Calculated properties

reaction Ta(NH2)(Cp)* + H* → Ta(NH2)* + CpH* on N-terminated ε-TaN(10-11) by r2SCAN+rVV10//rev-vdW-DF2 (remark: the same calculation in rev-vdW-DF2 missed its lab check; the surface itself rearranges; a much lower path may exist; the path's real top is probably higher; only an estimate, as no saddle converged) => activation energy E_a (reference: reactants adsorbed separately) 3.54 eV
the reaction Sc(Me-amd)3* + H* → Sc(Me-amd)2* + HMe-amd* on Sc/Si-terminated ScSi(010) (axes c < a < b), HMe-amd: N,N'-dimethylacetamidine, Me-amd: N,N'-dimethylacetamidinate by rev-vdW-DF2 (remark: this method missed its lab check; the saddle is only one stage's, and another may be higher; DFT didn't follow the whole path) => activation energy E_a (reference: reactants adsorbed separately) 1.55 eV
Langmuir–Hinshelwood step WOCl4* + Si* → WOCl3* + SiCl* on Si-precovered (14.5 Si per nm²), Si-terminated tetragonal WSi2(112), 1.24 nm² cell by rev-vdW-DF2 (remark: this method missed its lab check on clean surfaces' barriers; the surface itself rearranges; the layer rearranges into a lower form than its reference; the search may have missed a lower arrangement of the layer; only an estimate, as no saddle converged) => activation energy E_a (reference: reactants adsorbed separately) 0.86 eV, reverse E_a relative to isolated adsorbed products 1.84 eV
reaction Hf(N(CH3)2)(NH2)(Cp)* + H* → Hf(NH2)(Cp)* + HN(CH3)2* on Hf/N-terminated HfN(100) by optB88-vdW//rev-vdW-DF2 (remark: the same calculation in rev-vdW-DF2 missed its lab check; the saddle is only one stage's, and another may be higher; DFT didn't follow the whole path) => activation energy E_a (reference: reactants adsorbed separately) 2.24 eV
reaction Rh(acac)(cod)* + O* → Rh(cyclo[CH2CH2CHCHCH2CHCHCH])(acac)* + OH* on Rh(211), acac: acetylacetonate, cod: 1,5-cyclooctadiene by rev-vdW-DF2 (remark: this method missed its lab check; the barrier may be far too high, as the path may not begin at the reactant's lowest pose) => activation energy E_a (reference: reactants adsorbed separately) 1.58 eV
H2O2* + Cl* → OOH* + HCl* step on the (0001) surface of Co by r2SCAN+rVV10//rev-vdW-DF2 (remark: the same calculation in rev-vdW-DF2 missed its lab check; only an estimate, as no saddle converged; a reactant or product has no intact minimum) => activation energy E_a (reference: reactants adsorbed separately) 1.27 eV
reaction ZrCp2Cl2* + H* → ZrCp2Cl* + HCl* on Si-terminated ZrSi2(021) (axes c < a < b) by r2SCAN+rVV10//rev-vdW-DF2 (remark: the same calculation in rev-vdW-DF2 missed its lab check; a lower path, on which other bonds change too, may exist; the barrier may be far too high, as the path may not begin at the reactant's lowest pose) => activation energy E_a (reference: reactants adsorbed separately) 2.00 eV
reaction Ru(C6H6)(chd)* + O* → Ru(chd)* + cyclo[CH(O)CHCHCHCHCH]* on Ru(0001) precovered with 7.5 O per nm², 1.59 nm² cell, chd: 1,3-cyclohexadiene by r2SCAN+rVV10//rev-vdW-DF2 (remark: the same calculation in rev-vdW-DF2 missed its lab check on clean surfaces' barriers; the path may rise further; only an estimate, as no saddle converged) => activation energy E_a (reference: reactants adsorbed separately) 0.93 eV